{"compound": "ZrPtAu", "space_group": "P-4m2", "system": "(101)-oriented surface", "method": "r2SCAN", "surface energy [J/m2]": 1.72}
{"compound": "RbGd2H2S2", "space_group": "R-3m", "system": "(01-15)-oriented surface", "method": "r2SCAN", "surface energy [J/m2]": 0.47}
{"compound": "Sm2BeGa2O7", "space_group": "P-42_1m", "system": "(301)-oriented surface", "method": "r2SCAN", "surface energy [J/m2]": 1.36}
{"compound": "Y2Cu2O2(OH)SeS", "space_group": "R-3m", "system": "(0001)-oriented surface", "method": "r2SCAN+rVV10", "surface energy [J/m2]": 0.27}
{"compound": "CsRb2CaH5", "space_group": "Immm", "system": "(010) surface", "method": "r2SCAN+rVV10", "surface energy [J/m2]": 0.31}
{"compound": "SrY3Ge4", "space_group": "Pmmn", "system": "(001) surface", "method": "r2SCAN", "surface energy [J/m2]": 0.34}
{"compound": "Mo2Tc2C3", "space_group": "P-6m2", "system": "(10-17)-oriented surface", "method": "r2SCAN", "surface energy [J/m2]": 3.42}
{"compound": "CaLa3Sb4S12", "space_group": "P1", "system": "(101)-oriented surface", "method": "r2SCAN", "surface energy [J/m2]": 0.38}
{"compound": "Rb2Sn2O3", "space_group": "R-3m", "system": "(0001) surface", "method": "r2SCAN", "surface energy [J/m2]": 0.25}
{"compound": "La3NiInS7", "space_group": "P6_3", "system": "(11-21)-oriented surface", "method": "r2SCAN", "remark": "may be polar", "surface energy [J/m2]": 0.67}
{"compound": "Pt2B", "space_group": "Pnnm", "system": "(120)-oriented surface", "method": "r2SCAN", "surface energy [J/m2]": 1.58}
{"compound": "Pt2Zn", "space_group": "P2/m", "system": "(001) surface", "method": "r2SCAN", "surface energy [J/m2]": 1.51}
{"compound": "Cu5GaSi2Se8", "space_group": "P1", "system": "(001)-oriented surface", "method": "r2SCAN", "surface energy [J/m2]": 0.32}
{"compound": "ordered PtSb0.5As1.5", "space_group": "P2_1", "system": "(100)-oriented surface", "method": "r2SCAN+rVV10", "surface energy [J/m2]": 1.32}
{"compound": "SrNd2Ga2O7", "space_group": "P4_2/mnm", "system": "(111)-oriented surface", "method": "r2SCAN", "surface energy [J/m2]": 1.29}
{"compound": "ZnMn3Al8O16", "space_group": "P-4m2", "system": "(210)-oriented surface", "method": "r2SCAN+U", "remark": "may be polar", "surface energy [J/m2]": 1.84}